Calculated properties

crystal & space group & case & method & ∠(Si–F–Si) [degrees] \\
\hline
4H-SiC & P63mc & F on C's site next to a vacancy of C, 4H polytype, charge +3, C1 symmetry, atom: the defect's F, with 2 Si as neighbours & r2SCAN meta-GGA & 122 \\